We ran DFT-HSE06 on ordered GeS0.5Te0.5 [I-42d] and found that its theoretical electronic band gap is 0.00 eV.
When HfTe [P4/nmm] is calculated with HISS, the theoretical electronic band gap is 0.00 eV.
When Ba2AlSnAs [P21/m] is calculated with PBEsol+D3(BJ) (remark: doubtful: the gap is so narrow that the bands may be crossed or inverted), the theoretical electronic band gap is 0.05 eV.
When ordered In0.25Al0.75Sb0.25As0.75 [P3m1] is calculated with DFT-HSE06, the theoretical electronic band gap is 1.05 eV.
We ran DFT (LDA) on LuPb [I41/amd] and found that its theoretical electronic band gap is 0.00 eV.
We ran MS0 on S (sulfur) [C2/c] (-0.75% biaxial strain parallel to (100)) and found that its theoretical electronic band gap is 2.82 eV. Experimentally, unstrained S (native sulfur, Fddd) has a band gap of 2.6 eV (approximate).
When SnMo2Se8 [P-3m1] is calculated with rVV10, the theoretical electronic band gap is 0.00 eV.
When LiLa2TaO6 [P21/c] (+3.6% shear deformation between [100] and [010]) is calculated with DFT-HSE06, the theoretical electronic band gap is 5.63 eV.